Computed values

Formula; Theory; Remark; Result
non-crystalline 29.9Al2O3·49.4BaO·20.8HfO2; r²SCAN+rVV10; "a learned potential made the glass; this method failed its lab check; its conductivities tend to be low"; Allen-Feldman thermal conductivity (600 K) 0.658 W/(m K)
amorphous Si56Zr23B21 oxide; r²SCAN+rVV10; "a learned potential made the glass; this method failed its lab check; its conductivities tend to be low"; Allen-Feldman thermal conductivity (600 K) 0.809 W/(m K)
non-crystalline 93HfO2·7SiO2; r²SCAN+rVV10; "a learned potential made the glass; this method failed its lab check; its conductivities tend to be low"; "Allen-Feldman thermal conductivity (100 K) 0.404 W/(m K); Allen-Feldman thermal conductivity (150 K) 0.554 W/(m K); Allen-Feldman thermal conductivity (200 K) 0.668 W/(m K); Allen-Feldman thermal conductivity (250 K) 0.752 W/(m K); Allen-Feldman thermal conductivity (400 K) 0.888 W/(m K); Allen-Feldman thermal conductivity (500 K) 0.931 W/(m K)"
non-crystalline Si10C58H32 (mass density 2.470 g cm⁻³); r²SCAN+rVV10; "a learned potential made the glass; the glass is under strong stress; this method failed its lab check; its conductivities tend to be low"; Allen-Feldman thermal conductivity (600 K) 1.60 W/(m K)